Computed values

tetragonal GaInCuAgSe4 (space group I-4) | r2SCAN | ΔH_f: -0.55 eV/atom
rhombohedral BiAlZn2O6 (space group R3) | SCAN+rVV10 | ΔH_f: -1.80 eV/atom
cubic barium titanium trisulfide (BaTiS3) (space group Pm-3m) | HSE06 | ΔH_f: -1.77 eV/atom
orthorhombic NiRu3MoSi7 (space group Pmm2) | PBEsol | ΔH_f: -0.31 eV/atom
cubic AlNi2Mg (space group Fm-3m) | RPA@r2SCAN | ΔH_f: -0.39 eV/atom
rhombohedral InCdPS (space group R3m) | PET-OMAD-S (machine-learned potential) | ΔH_f: -0.41 eV/atom
RbNiVO4 (space group Pnma) | PBE+U | ΔH_f: -2.01 eV/atom
rhombohedral CdSnPb2Te4 (space group R3m), 10% unlike-species pairs, R3m ordering | PET-OMAD-S (machine-learned potential) | ΔH_f: -0.32 eV/atom
orthorhombic TiCs2Br4I2 (space group Immm) | AM05 (remark: doubtful: it includes the strain energy of another functional's geometry) | ΔH_f: -1.44 eV/atom
trigonal GeBi2Sb2Se7 (space group P-3m1) | r2SCAN+rVV10 | ΔH_f: -0.32 eV/atom
tetragonal NiV (space group I4_1/amd) | MS-B86bl (remark: doubtful: it includes the strain energy of another functional's geometry) | ΔH_f: -0.12 eV/atom
rhombohedral Cd3BeS2Se2 (space group R3m) | BLYP (remark: doubtful: it includes the strain energy of another functional's geometry) | ΔH_f: -0.66 eV/atom